vapor-phase SiH2 insertion into a bond of RuCl4 producing Ru(SiH2Cl)Cl3 by r2SCAN-D4//ωB97X-D3(BJ) (remark: the same calculation in ωB97M-V missed its lab check on transition metals' reaction enthalpies; a ground state's spin is unsure) => ΔH of reaction at 298 K -379.9 kJ mol⁻¹